Calculated properties

| Crystal | Case | Functional | ⁶⁹Ga quadrupole coupling constant [MHz] | N↑ − N↓ in the atom's Voronoi cell [electrons] |
|---|---|---|---|---|
| wurtzite gallium nitride | complex of a hydrogen interstitial and a gallium vacancy defect, charge 0, spin 1, about Cs symmetry, nucleus: Ga with 4 N at 1.93 to 1.94 Å, 1.94 Å from the atom with the most spin, mean of 2 alike | DD-PBE0 on HSE06 geometries | 9.51 | -0.001 |